With r2SCAN+rVV10, we obtain for a sheet of CaSb2F12 in P-1 (2 layers) an ionisation energy of 11.30 eV.
With r2SCAN+D3(BJ), we obtain for a sheet of Bi2STeI2 in Pm (1 layer) (remark: doubtful) an ionisation energy of 6.36 eV.